First-principles data

PBE run on CaLi2 (space group I4/mmm, tetragonal), (100) surface, 9.5 Å thick layer finished: density of states within about 0.2 eV of the Fermi energy = 0.826 states/eV per atom